Computed values

nickel silicide (Ni₅Si₃) (space group P6₃/mcm, no. 193) by r2SCAN → density ρ 7.05 g cm⁻³, energy above the convex hull of competing phases 38 meV atom⁻¹, cohesive energy 5.14 eV atom⁻¹, Fermi-level density of states 0.38 per eV per atom
GaGeO3 (space group P-31m), temperature: 600 by HSE06 → BTE-calculated κ_latt in the direction of easiest heat flow at 600 K (DFT-HSE06) 12.60 W m⁻¹ K⁻¹, mean phonon thermal conductivity κph at 600 K for isotopically pure material (Boltzmann transport, HSE06) 11.43 W m⁻¹ K⁻¹, fractional four-phonon scattering rate Γ4/Γ_tot of heat-carrying phonons at 600 K from the HSE06 Boltzmann transport equation (BTE) 6.0 %, phonon mean free path at which the normalized cumulative κL reaches 0.5 (BTE with HSE06, T = 600 K) 75.6 nm, κL along a at 600 K (HSE06, BTE) 12.60 W m⁻¹ K⁻¹, HSE06-BTE κl ∥ b at 600 K 12.60 W m⁻¹ K⁻¹
CaMg₂(AsO₄)₂ (space group R3̄, no. 148) by r2SCAN → heat of formation -2.25 eV atom⁻¹
TlVO3 (space group Pbcm) by r2SCAN → theoretical bandgap 3.11 eV
Zr6ON2 (space group Pnnm), (010) surface by r2SCAN → specific surface energy 2.37 J/m2
cubic LaAlO₃ (space group Pm3̄m, no. 221) by r2SCAN → ion-clamped dielectric constant 4.45, lowest optical phonon frequency at Γ 156 1/cm, highest Γ-point phonon frequency including LO–TO splitting 741 1/cm; vs experiment: LaAlO3 (phase not stated): electronic permittivity 4
Y-Mn-Bi compound Y₆MnBi₂ (space group P6̄2m, no. 189) by r²SCAN+rVV10 → density ρ 6.43 g cm⁻³, energy above the convex hull of competing phases -48 meV atom⁻¹, cohesive energy 4.43 eV atom⁻¹, Fermi-level density of states 0.31 per eV per atom
lithium nickel vanadium oxide (LiNiVO₄) (space group Imma, no. 74) by Boltzmann equation in r²SCAN+U (remark: without scattering by spins) → κ_lat anisotropy ratio (max/min) at 300 K from BTE calculations using r2SCAN with a Hubbard U correction 1.46, κ_lat along the lowest-conductivity axis (T = 300 K, BTE, r²SCAN+U) 7.22 W m⁻¹ K⁻¹, orientation-averaged phonon thermal conductivity at T = 300 K from r²SCAN+U Boltzmann transport calculations 8.88 W m⁻¹ K⁻¹, mean phonon thermal conductivity κph at 300 K and 20 nm grain size calculated using r2SCAN with a Hubbard U correction 3.74 W m⁻¹ K⁻¹
ZnInON (space group P3m1, no. 156), temperature: 300 by Boltzmann equation in r²SCAN → directionally averaged lattice contribution to the thermal conductivity at 300 K (DFT, r2SCAN) 22.0 W m⁻¹ K⁻¹, lattice contribution to the thermal conductivity along the least conducting axis at 300 K, calculated by solving the BTE with the r²SCAN functional 20.40 W m⁻¹ K⁻¹, max/min LTC anisotropy at 300 K (DFT-r2SCAN + BTE) 1.23, mean phonon Γ/ω at 300 K (r2SCAN BTE) 2.21 %, coherence fraction κC/(κP + κC) at 300 K from r2SCAN BTE calculations 0.35 %
barium lanthanum scandium oxide (BaLa₂Sc₂O₇) (space group P4₂/mnm, no. 136) by r2SCAN → volume 14.6 A^3/atom
niobium selenide (NbSe₅) (space group Cmcm, no. 63) by r2SCAN → volume 26.2 A^3/atom
Cu2ZnGeSe2S2 (space group Pmn21) by r²SCAN+rVV10 → heat of formation -0.49 eV atom⁻¹
iridium tin silicide (Ir₂SnSi) (space group Pmmn, no. 59) by r2SCAN → ratio of the second-largest to the largest principal plasma energy 0.93, solar absorption efficiency of a flat surface 45 %, visible light transmittance of a film 10 nm thick 30 %, −ε1/ε2 at 633 nm 0.07, reflectance (633 nm) 53 %, polarization contrast in reflectance at 633 nm 28 points
barium copper cadmium fluoride (BaCuCdF₇) (space group P2₁/c, no. 14) by r²SCAN+U → density ρ 5.38 g cm⁻³, energy above the convex hull of competing phases 6 meV atom⁻¹
zirconium tin oxide (ZrSn₄O₁₀) (space group P1̄, no. 2) by r2SCAN → volume 12.3 A^3/atom
Cu6TaNbS8 (space group P-4m2), (110) surface by r2SCAN (remark: may be polar) → specific surface energy 0.67 J/m2